Computed values

MACE-MPA-0 (machine-learned potential) gives tetragonal TaMoC$_2$ in P4/mmm, #123 a bulk modulus of 383 GPa. LDA predicts that cubic LiCuAl$_2$ in Fm-3m, #225 has a volume of 13.0 Å³/atom. RPBE+D3 predicts that tetragonal AlBN$_2$ in P-4m2, #115 ((110) in-plane biaxial strain of +2%, no out-of-plane cell relaxation) has an electron effective mass of 0.42 m_e. PBEsol predicts that IrAgCu2 in Pmm2 has a volume of 13.6 Å³/atom. PET-OMat-S (machine-learned potential) gives trigonal TaWTi in P3m1, #156 (remark: without LO-TO splitting) a highest zone-center phonon of 204 cm-1. PBE gives a 2D sheet of ReSeTe a density of states within about 0.2 eV of the Fermi level of 0.329 states/eV per atom. Experimentally, NaCl (Fm-3m) has a band gap of 8.5 eV (NaCl type). GW (G0W0@PBE) gives rock-salt NaCl in Fm-3m a computed smallest direct gap of 8.117 eV. rSCAN gives rhombohedral Na$_2$TaNbO$_6$ in R3, #146 a computed smallest direct gap of 3.140 eV.